Calculated properties

DFT (r2SCAN) predicts that SmZn12 (No. 139) has an imaginary part of the interband dielectric function at 3 eV of 20 and an imaginary part of the interband dielectric function at 5 eV of 4.9. DFT (r2SCAN) predicts that ZrVB2 (Amm2) has an imaginary part of the interband dielectric function at 0.5 eV of 61, an imaginary part of the interband dielectric function at 0.75 eV of 31, an imaginary part of the interband dielectric function at 1 eV of 29, an imaginary part of the interband dielectric function at 1.25 eV of 28, an imaginary part of the interband dielectric function at 1.5 eV of 26 and an imaginary part of the interband dielectric function at 2 eV of 21. DFT (r2SCAN) predicts that Mg5Au4Sn (P4/mmm) has an imaginary part of the interband dielectric function at 3 eV of 4.6 and an imaginary part of the interband dielectric function at 5 eV of 2.7. DFT (r2SCAN) gives Ti2RhN (No. 166) an imaginary part of the interband dielectric function at 0.5 eV of 69, an imaginary part of the interband dielectric function at 0.75 eV of 70, an imaginary part of the interband dielectric function at 1 eV of 46, an imaginary part of the interband dielectric function at 1.25 eV of 34, an imaginary part of the interband dielectric function at 1.5 eV of 28 and an imaginary part of the interband dielectric function at 2 eV of 21.